{"formula": "β-Ga2O3", "sg": "C2/m", "case": "Na on Ga's site, charge -1, spin 1/2, on the Ga site with 6 O at a mean 2.00 Å, about C1 symmetry, nucleus: Ga with 4 O at 1.83 to 1.85 Å, 3.16 Å from the atom with the most spin", "xc": "r2SCAN on HSE06 geometries", "remark": "the isotropic part lacks core polarization; in a test radical the isotropic part was over 25% off the all-electron value", "isotropic ⁶⁹Ga hyperfine coupling a [MHz]": -10.8, "axial ⁶⁹Ga hyperfine coupling b (A∥ = a + 2b) [MHz]": 0.42}
{"formula": "single hydrogen atom at an oxygen vacancy site in a-InGaZnO₄", "case": "charge +1, with H bonded to Zn at 1.80 Å, Ga at 1.83 Å, In at 2.27 Å, and 2.53 Å from the nearest O", "xc": "r2SCAN", "remark": "a learned potential made the glass; this method's wavenumbers just missed their lab check", "highest harmonic wavenumber of H [cm-1]": 1224, "Bader charge of H [e]": -0.49}
{"formula": "Si(111) covered by 1 ML H (one per top Si atom)", "case": "etch step (*Si)Ge(OH)3 + HF(g) + H2O(g) → *SiH + GeF(OH)3(g) + H2O(g) (HF breaking the last Ge-Si back bond, with H2O as the proton's relay), surface unit cell of 1.15 nm²", "xc": "r2SCAN+rVV10", "remark": "not checked against measurements", "co-adsorption energy of both molecules before reaction (negative if bound) [eV]": -1.20, "reaction energy (from the separated reactants to the separated products) [eV]": -0.07, "reaction energy (from the separated reactants to the adsorbed products, before desorption) [eV]": -0.84, "desorption energy of both gaseous products [eV]": 0.77}
{"formula": "cubic ZrC", "sg": "Fm-3m", "case": "Ruᵢ defect", "xc": "optB86b-vdW on r2SCAN geometries", "remark": "not checked against measurements", "solution energy (against bulk Ru) [eV]": 7.65}
{"formula": "amorphous In-Ga-Zn oxide (In:Ga:Zn = 1:1:2)", "case": "O atom (bonded to 1 In and 2 Zn at 1.94 to 2.04 Å), defect-free, quenched sample 1", "xc": "HSE06 on r2SCAN geometries", "remark": "such values missed their lab check; a learned potential made the glass; the sign means little, as η is near 1", "quadrupole coupling C_Q of ¹⁷O [MHz]": -5.13}
{"formula": "bare RuAl(110)", "case": "surface Al atom (bonded to 6 Ru and 3 Al, and to 2 C and Co of the adsorbate; 0.2 Å below the adsorbate-free surface's top heavy atom) beside intact adsorbed CoCp(CO)2, coverage 1.00 per nm²", "xc": "PBEsol ΔSCF on r2SCAN+rVV10 geometries", "remark": "its lab check passed, but had no case like this; its calibration, in a metal, may not carry over", "core-level Al 2p3/2 binding energy (from the Fermi level, calibrated to one measured line) [eV]": 72.31}
{"formula": "stack of MoS2, WS2 and WS2 (bottom to top) in AbA BcB AbA stacking", "case": "atomic planes listed from the bottom, A/B/C for anions, layers strained to share one in-plane unit cell", "xc": "LDA", "remark": "not checked against measurements", "lattice constant [Å]": 3.127, "electrostatic potential step (vacuum above minus below) [mV]": 39.6, "out-of-plane 2D polarization (positive upward) [pC/m]": 0.351}
{"formula": "model SiOCH: methylated a-SiO₂, 2.8 Si-CH₃ nm⁻², 1.4 OH nm⁻²", "case": "(benzene)(1,3-cyclohexadiene)ruthenium adsorbed on a full inhibitor layer of (dimethylamino)trimethylsilane (bound by SiMe3(NMe2) + H* → SiC3H9* + C2H7N; 0.7 per nm²), in-plane cell area 1.45 nm², pressure of the gas 10 Pa", "xc": "transition-state theory on r2SCAN+rVV10", "remark": "not checked against measurements; one patch of a glass that a learned potential made; the slab may have a lower form; with estimated vibrations", "log10 of the equilibrium fractional coverage by the intact molecule, ignoring reactions (250 °C)": -8.8}
{"formula": "gaseous butanal", "case": "C atom (bonded to H, O and C), isolated-molecule calculation", "xc": "HSE06 ΔSCF on r2SCAN+rVV10 geometries", "core-level C 1s binding energy (from the vacuum level, calibrated to one measured line) [eV]": 293.78, "core-level C 1s binding-energy shift (relative to C bonded to 4 H in gaseous CH4) [eV]": 2.94}
{"formula": "the gas-phase dissociative electron attachment e⁻ + GeCl2Br → GeClBr⁻ + Cl", "xc": "CCSD(T)//ωB97X-D3(BJ)", "remark": "not checked against measurements", "thermochemical threshold energy at 0 K [eV]": 0.39}
{"formula": "Cl-covered Nb(110) (4.9 Cl atoms per nm² on the terrace)", "case": "etch step *NbOCl + *Cl → NbOCl2(g) (the Nb is an adatom, and takes Cl from the terrace), surface unit cell of 1.23 nm²", "xc": "rev-vdW-DF2//r2SCAN+rVV10", "remark": "not checked against measurements", "reaction energy (to the adsorbed products, before desorption) [eV]": 0.43, "reaction energy (to the adsorbed product in its lowest form found) [eV]": 0.24}
{"formula": "F-for-O substitution in amorphous In-Ga oxide with 1 In to every 1 Ga", "case": "O site originally coordinated by two Ga at 1.84 and 1.84 Å and one In at 2.18 Å", "xc": "HISS", "remark": "a learned potential made the glass; not checked against measurements; one site in one model", "reaction energy of filling the O vacancy (negative if favourable) (from ½F2, charge 0 when empty and +1 when filled, Fermi level at the conduction band minimum) [eV]": -4.43, "reaction energy of filling the O vacancy (negative if favourable) (from ½F2, charge +2 when empty and +1 when filled, Fermi level at the conduction band minimum) [eV]": -4.50}
{"formula": "bare C54-TiSi2(001)", "case": "Cl atom (in Cl2HSi; bonded to Si, and to Ti of the surface; one of 2 alike) of reacted SiHCl3 (split into Cl2HSi (on Si and Ti) and Cl (on Ti)), coverage 0.64 per nm²", "xc": "r2SCAN on r2SCAN+rVV10 geometries", "remark": "the thin slab distorts; the surface is metastable, as it has a lower form; other products may be lower", "Bader charge of Cl (ground state) [e]": -0.77, "Bader charge of Cl (with the core hole, counting its charge) [e]": -0.11, "adsorbate's gain of Bader electrons with the core hole (which overstates the charge transfer)": 0.53}
{"formula": "clean GaAs(001)-c(4×4)β, strained by +3.0% in its plane", "case": "reaction 2 As (top layer) → As2(g) + a dimer vacancy (desorption of a group V dimer) at the two atoms of one dimer (bare As and bare As), central dimer of the block, 1.35 nm² surface cell", "xc": "r2SCAN+rVV10", "remark": "not checked against measurements; for the first to leave a perfect terrace", "reaction energy (to the separated products) [eV]": 4.38}
{"formula": "aqueous equilibrium [Ce(H2O)9]⁴⁺ + HPO4²⁻ ⇌ [Ce(H2PO4)(OH)(H2O)6]²⁺ + 2 H2O", "case": "ligand, in any protonation state: phosphate", "xc": "ωB97M-V/SMD//B3LYP-D4 with no outer waters", "remark": "this method missed its lab check; the method's mean absolute error on like measurements is 8.1 log units", "log10 of the binding constant at 25 °C": 30.2, "standard Gibbs energy of reaction at 25 °C [kJ/mol]": -172.6}
{"formula": "nitrogen substituting for oxygen in amorphous indium gallium zinc oxide (In:Ga:Zn = 10:1:1)", "case": "O site with original O–In bond lengths of 2.09, 2.15, 2.26 and 2.42 Å, EF at the CBM, referenced to ½N₂ and ½O₂", "xc": "HSE06 (relaxed in HSE06)", "remark": "a learned potential made the glass; not checked against measurements, and a related check on crystals missed; one site in one model", "formation energy (charge 0) [eV]": 4.65, "formation energy (charge -1) [eV]": 3.96}
{"formula": "Ir", "sg": "Fm-3m", "case": "open step along [11-2] on the (111) surface, unreconstructed, one layer high, from the vicinal (465) surface with terraces 13.6 Å wide, for the Ir atom with 10 neighbours within 3.25 Å", "xc": "PBEsol", "outward displacement from the bulk site (normal to the vicinal surface) [Å]": 0.04, "mean change in its bond lengths from the bulk [%]": 0.0, "centre of its occupied d states (relative to the Fermi level) [eV]": -3.33}
{"formula": "(La, Al) co-substituted perovskite SrTiO₃ (1 La on Sr sites and 1 Al on Ti sites per 4 formula units)", "case": "(001) epilayer, -3% biaxial strain, most stable atomic arrangement identified, sp. gr. P2", "xc": "LDA", "remark": "not checked against measurements; for one orientation of the dopants", "calculated band gap [eV]": 2.15}
{"formula": "CH₂CHCCH₂O* → CHCHCCH₂O* + H* on Ru(10-15)", "xc": "r2SCAN+rVV10//rev-vdW-DF2", "remark": "not checked against measurements", "reaction energy (each species adsorbed separately) [eV]": -0.44}
{"formula": "SiCl₂ adsorbed on the Si-terminated (112) surface of tetragonal MoSi₂", "xc": "optB88-vdW//rev-vdW-DF2", "remark": "the same calculation in rev-vdW-DF2 missed its lab check on binding energies", "harmonic free energy of adsorption at 10 Pa (200 °C) [eV]": -0.78, "harmonic free energy of adsorption at 10 Pa (300 °C) [eV]": -0.52, "harmonic free energy of adsorption at 10 Pa (400 °C) [eV]": -0.26}
{"formula": "the aqueous cleavage of the Sb-O bond of Sb(OH)2-OSb(OH)2 (a cluster model of the native oxide of a III-V compound of Sb) by HF", "case": "3 further explicit waters, etchant at 1 mol/L, associative path", "xc": "PBE0-D3(BJ)/SMD//B3LYP-D4", "remark": "this method missed its lab check; in ωB97M-V/SMD it lies below a neighboring minimum, so is no barrier from that side", "Gibbs energy of the first transition state relative to the separated reactants (Sb-F forms and 2 H transfers, 25 °C) [kJ/mol]": 22.5}
{"formula": "α-Si₃N₄", "case": "O(N) defect, 6c site, 3-fold coordinated by silicon, average site–Si distance 1.73 Å", "xc": "r2SCAN with HSE06 band edges", "remark": "such peaks were too low in GaN; this method missed its lab check on levels", "emission peak if radiative (hole capture at charge -1) [eV]": 2.54}
{"formula": "4H-polytype SiC, (000-1) surface with bilayer steps, remaining dangling bonds terminated by H", "case": "reaction CH3Cl(g) → CH3* + Cl* (dissociative adsorption; CH3 goes to the C atom and Cl to the Si atom) at an atom of a step's edge and a top atom bonded to it (bare Si and bare C), surface cell area 2.62 nm²", "xc": "rev-vdW-DF2//r2SCAN+rVV10", "remark": "r2SCAN+rVV10 missed its lab check on barriers", "activation barrier (from the adsorbed state) [eV]": 0.78, "transition-state energy (relative to the separated reactants) [eV]": 0.24, "reverse barrier [eV]": 4.12, "overall barrier (largest rise from any state to a later one) [eV]": 0.78}
{"formula": "orthorhombic Al₂NiSc", "sg": "Cmcm", "case": "geometry optimized at the r²SCAN level, axis convention a < c < b", "xc": "PBEsol + Boltzmann transport with a constant mean free path", "remark": "not checked against measurements", "transverse orbital magnetoresistance Δρ/ρ (averaged over three axes, with field times mean free path at 100 T nm) [%]": 0.76, "transverse orbital magnetoresistance Δρ/ρ (averaged over three axes, with field times mean free path at 1000 T nm) [%]": 22, "longitudinal orbital magnetoresistance Δρ/ρ (averaged over three axes, with field times mean free path at 100 T nm) [%]": 0.37, "longitudinal orbital magnetoresistance Δρ/ρ (averaged over three axes, with field times mean free path at 1000 T nm) [%]": 10}
{"formula": "reaction acac* → CH3C(O)CHC(CH2)O* + H* on Ni/Si-terminated NiSi(010) (axes b < a < c)", "case": "acac: acetylacetonate", "xc": "harmonic transition-state theory on optB88-vdW//rev-vdW-DF2", "remark": "the same calculation in rev-vdW-DF2 missed its lab check on barriers", "log10 of the forward rate constant in s⁻¹ (200 °C)": 1.7, "log10 of the forward rate constant in s⁻¹ (300 °C)": 3.6, "log10 of the forward rate constant in s⁻¹ (400 °C)": 4.9, "log10 of the backward rate constant in s⁻¹ (300 °C, per site at unit coverages)": 3.2}
{"formula": "dissociative electron capture by gaseous PFCl₂ to give PFCl + Cl⁻", "xc": "B2GP-PLYP-D3(BJ)//ωB97X-D3(BJ)", "remark": "not checked against measurements", "thermochemical threshold energy at 0 K [eV]": -0.13}
{"formula": "Al(C₂H₅)₂F(a) → Al(C₂H₅)F(a) + C₂H₅(a), IrAl(110), Al/Ir termination", "xc": "harmonic transition-state theory on r2SCAN+rVV10//rev-vdW-DF2", "remark": "the same calculation in rev-vdW-DF2 missed its lab check on barriers", "log10 of the forward rate constant in s⁻¹ (200 °C)": 11.2, "log10 of the forward rate constant in s⁻¹ (300 °C)": 11.5, "log10 of the forward rate constant in s⁻¹ (400 °C)": 11.7, "log10 of the backward rate constant in s⁻¹ (300 °C, per site at unit coverages)": 8.4, "log10 of the reaction probability per collision from the gas (300 °C)": 0.0}
{"formula": "Ge-H bond oxidation by H₂O₂ in water (SiGe cluster model GeH₂(SiH₃)-H)", "case": "+3 explicit H2O, 1 M etchant, 1-step oxidation", "xc": "PBE0-D3(BJ)/SMD//B3LYP-D4", "remark": "this method missed its lab check", "Gibbs energy of the reactant complex relative to the separated reactants (25 °C) [kJ/mol]": 28.5, "Gibbs energy of the transition state relative to the separated reactants (Ge-O forms, H-O forms, Ge-H breaks, O-O breaks and 4 H transfers, 25 °C) [kJ/mol]": 131.5, "Gibbs energy of the product complex relative to the separated reactants (25 °C) [kJ/mol]": -336.1}
{"formula": "the gas-phase dissociation RuH2F2⁺ (rearranged) → RuHF2 + H⁺", "xc": "ωB97M-V//ωB97X-D3(BJ)", "remark": "not checked against measurements", "dissociation energy at 0 K [eV]": 6.82}
{"formula": "gaseous Nb(NEt2)3", "case": "name: tris(diethylamido)niobium", "xc": "ωB97M-V//ωB97X-D3(BJ)", "change in the cation's energy on relaxing from the neutral's geometry (the cation is rearranged) [eV]": -0.69}
{"formula": "gaseous C2HCl3", "case": "name: trichloroethylene", "xc": "binary-encounter-Bethe (BEB) theory on Hartree-Fock orbitals with an ωB97M-V threshold", "remark": "not checked against measurements", "total electron-impact ionization cross section at 70 eV [Å²]": 12.6, "total electron-impact ionization cross section at 100 eV [Å²]": 12.3, "total electron-impact ionization cross section at 200 eV [Å²]": 9.64, "total electron-impact ionization cross section at 500 eV [Å²]": 5.59, "total electron-impact ionization cross section at 1000 eV [Å²]": 3.37}
{"formula": "gaseous CH3OH", "case": "10 Pa in a N₂ background of 100 Pa", "xc": "unimolecular rate theory on ωB97M-V//PBE0-D3(BJ)", "remark": "this method missed its lab check on main-group rates", "log10 of an upper bound on the total one-step unimolecular decomposition rate in s⁻¹ (100 °C)": -38.3, "log10 of an upper bound on the total one-step unimolecular decomposition rate in s⁻¹ (200 °C)": -27.2, "log10 of an upper bound on the total one-step unimolecular decomposition rate in s⁻¹ (300 °C)": -20.0, "log10 of an upper bound on the total one-step unimolecular decomposition rate in s⁻¹ (400 °C)": -15.0}